DFT results

Crystal & Space group & Case & experimental value & Theory & Remark & Result \\
\hline
rhombohedral Co3NiSi8 & R-3m & -1% uniaxial strain along [1-100] & - & GFN1-xTB (tight binding) & - & E_strained − E_unstrained 0.508 meV atom⁻¹; uniaxial stress (tension positive) -1.204 GPa \\
tetragonal GeSc2Se2Te2 & I-4m2 & +1% biaxial strain in the (001) plane & - & DFT (r2SCAN) & - & mh* (harmonic average over directions) 0.243 m₀; E_strained − E_unstrained 2.182 meV atom⁻¹; mean in-plane stress σ∥ (positive = tensile) 1.367 GPa \\
tetragonal Cd2Zr & I4/mmm & +3% biaxial strain in the (001) plane, other dimensions held & - & DFT-PBE & - & lowest zone-center optical phonon frequency (negative if imaginary) 76.30 cm^-1 \\
Na2PdGeO4 & P-3m1 & - & - & PET-OMat-S (machine-learned potential) & without LO-TO splitting & top zone-centre optical mode 502 cm^-1 \\
tetragonal Co3Cu & P4/mmm & - & - & DFT-PBEsol & - & c12 104.9 GPa; c13 183.5 GPa; c33 274.9 GPa; c44 143.2 GPa; largest atomic spin magnetic moment 1.577 Bohr magnetons; directionally averaged bare plasma frequency 6.233 eV \\
trigonal N4Sn3 & P31c & - & N4Sn3 (γ, spinel, Fd-3m): density 7.42 g/cm³ & DFT-PBE & - & mass per unit volume 5.615 g/cc; ⟨dNN⟩ 2.051 Å; a-axis lattice constant 9.199 Å; unit cell dimension c 6.653 Å; average distance from the Sn site to its 4 nearest neighbors 2.060 Å \\
tetragonal Cl4MgZn & P-4m2 & +1% uniaxial strain along [110] & - & rev-vdW-DF2 & - & V/N 24.9 Å³/atom \\
Ta3Co3Ge2Si & P-6 & - & - & DFT-PBE & - & V/N 14.0 Å³/atom \\